- hydroxylated (101) face of α-cristobalite SiO2 with 4.9 OH nm⁻² present as single silanols, band of the O-H stretch of hydrogen-bonded OH bonded to Si (the 3rd highest in wavenumber of 3 such; one mode per cell) at the reacting site after the step O-SiMe3* + Sn(NMe2)4 → O-Sn(NMe2)3* + SiMe3(NMe2) (earlier: SiMe3(NMe2) binds at O-H and loses NMe2 as HNMe2), in-plane cell area of 1.6 nm²: rev-vdW-DF2 (remark: such values missed their lab check in r2SCAN+rVV10; the product may have lower forms) harmonic frequency 2731 cm^-1